| formula | system | method | C-I internuclear distance for the bond broken in going from reactants to products [angstrom] | MBO of the C–I bond that breaks in the reaction | r_Ir–C (bond formed during the reaction) [angstrom] | MBO of the Ir–C bond that forms in the reaction | r_Ir–I (bond formed during the reaction) [angstrom] | MBO of the Ir–I bond that forms in the reaction |
|---|---|---|---|---|---|---|---|---|
| reactant complex of the gas-phase oxidative addition Ir(C2H4)(acac) + CH3CH2I → Ir(C2H4)(C2H5)(acac)I | singlet; acac: acetylacetonate | ωB97X-D3(BJ) | 2.13 | 1.00 | 3.58 | 0.00 | 2.54 | 0.69 |